DFT results

With HSEsol, we obtain for monoclinic AgAl (C2/m) a mean density of states in a window of roughly ±0.2 eV centred on E_F of 0.235 states/eV per atom.